When a vanadium-for-molybdenum substitution (site 2 of 4) in Mo4S3Se5 [P3m1] (1 in 12) is calculated with r2SCAN+D3(BJ) (remark: doubtful), the total spin moment per cell is 0.224 Bohr magnetons and the largest single-site spin moment (m_max) is 0.167 Bohr magnetons.

We ran PET-MAD-S 1.6 (machine-learned potential) on Ga substituting for In (site 2 of 4) in In7As4Sb3 [P1] (1 in 14) and found that its substitution energy is 0.04 eV.

When the (010) surface plane of YPb2VO6 [Amm2] (9.3 Å film) is calculated with vdW-DF, the theoretical smallest direct gap is 2.616 eV.

When the (11-20) surface of Mg2SSe [R3m] (18.2 Å film) is calculated with DFT-PBE, the theoretical smallest direct gap is 2.850 eV.